DFT results

Sb4SeS2Te3 [P1, triclinic] was studied in r²SCAN+D3(BJ) (remark: doubtful: it includes the strain energy of another functional's geometry), where its energy of mixing from Sb4S3Te3 and Sb4Se3Te3 in the P1 structure equals -0.967 meV/atom.
Sb8Se5STe6 [P1, triclinic] was studied in LDA (remark: doubtful: it includes the strain energy of another functional's geometry), where its energy of mixing from Sb4S3Te3 and Sb4Se3Te3 in the P1 structure equals 0.263 meV/atom.